DFT results

Formula & Space group & Functional & Remark & Mixing energy relative to SnSiO$_{4}$ and ZrSiO$_{4}$ in the P21 structure [meV/atom] \\
\hline
ZrSnSi2O8 & P1 & MS2 & doubtful: it includes the strain energy of another functional's geometry & 34.38 \\